Computed values

Within DFT-PBEsol, monoclinic TaNb4P5 in C2/m, #12 is found to have an average DOS within approximately ±0.2 eV of the Fermi level of 0.614 states/eV per atom.
trigonal InTlBi2 in P3m1, #156 was studied in DFT-PBE, where its average DOS within approximately ±0.2 eV of the Fermi level equals 0.107 states/eV per atom.
Within DFT-PBE, orthorhombic Zr2PtNi in Amm2, #38 (-0.75% biaxial strain parallel to (001)) is found to have an average DOS within approximately ±0.2 eV of the Fermi level of 0.584 states/eV per atom and a mean Fermi speed of 3.518 10⁵ m/s.
Within DFT-PBEsol, tetragonal BaAl2SnO6 in P4/mmm, #123 is found to have an average DOS within approximately ±0.2 eV of the Fermi level of 0.201 states/eV per atom.
Within DFT (LDA), Ti2ZrS3Se3 in P3m1 (remark: doubtful) is found to have an average DOS within approximately ±0.2 eV of the Fermi level of 0.238 states/eV per atom.
orthorhombic RuCo2Si6 in Immm, #71 was studied in DFT-PBE, where its average DOS within approximately ±0.2 eV of the Fermi level equals 0.438 states/eV per atom.
Within DFT-PBEsol, hexagonal MoCo9 in P-6m2, #187 (+1.6% biaxial strain parallel to (0001)) is found to have an average DOS within approximately ±0.2 eV of the Fermi level of 0.956 states/eV per atom, a spin polarization P close to the Fermi level of -42.16 %, a largest local magnetic moment (spin contribution) of 1.693 Bohr magnetons, an energy relative to the unstrained structure of 7.616 meV atom⁻¹ and a half-trace of the in-plane stress tensor (compression negative) of 6.997 GPa.
Within DFT (LDA), trigonal Ga2NAs in P3m1, #156 (at the lattice parameters of Ga2NP) is found to have an average DOS within approximately ±0.2 eV of the Fermi level of 0.119 states/eV per atom.
As measured, unstrained NbB2 (ε, AlB2 type, P6/mmm) has a Young's modulus of 637 GPa. hexagonal NbB2 in P6/mmm, #191 (at the lattice parameters of VB2) was studied in r2SCAN+rVV10, where its average DOS within approximately ±0.2 eV of the Fermi level equals 0.215 states/eV per atom, its mean Fermi speed equals 11.19 10⁵ m/s, its Voigt–Reuss–Hill shear modulus equals 359.2 GPa, its E_Hill equals 897.1 GPa, its c11 equals 1032 GPa and its c12 equals 312.4 GPa.
Within DFT (LDA), tetragonal CuSe in P4/nmm, #129 (+2.4% biaxial strain parallel to (001)) is found to have an average DOS within approximately ±0.2 eV of the Fermi level of 0.685 states/eV per atom, an energy relative to the unstrained structure of 5.789 meV atom⁻¹ and a half-trace of the in-plane stress tensor (compression negative) of 2.116 GPa.
Within rev-vdW-DF2, Nb4ZrCN4 in R3m (at 7.5 GPa) is found to have an average DOS within approximately ±0.2 eV of the Fermi level of 0.440 states/eV per atom.
TaV2W3 in Cmmm (+1.5% uniaxial strain along [100]) was studied in DFT-r2SCAN, where its average DOS within approximately ±0.2 eV of the Fermi level equals 0.750 states/eV per atom.
Au3PdSn4 in P2/m was studied in DFT-PBE, where its average DOS within approximately ±0.2 eV of the Fermi level equals 0.342 states/eV per atom.
orthorhombic ScTaIn2As2 in F222, #22 (+1.5% biaxial strain parallel to (001)) was studied in DFT-PBEsol, where its average DOS within approximately ±0.2 eV of the Fermi level equals 0.484 states/eV per atom, its energy relative to the unstrained structure equals 5.035 meV atom⁻¹ and its half-trace of the in-plane stress tensor (compression negative) equals 2.881 GPa.
Within LDA+SOC, orthorhombic Nb2V2CN3 in Imm2, #44 (uniaxial strain ∥ [001]: +3%) is found to have an average DOS within approximately ±0.2 eV of the Fermi level of 0.511 states/eV per atom.
Within rSCAN, monoclinic Hf2TiIrSi4 in Pm, #6 (-2.25% strain along [010], no Poisson relaxation) is found to have an average DOS within approximately ±0.2 eV of the Fermi level of 0.385 states/eV per atom.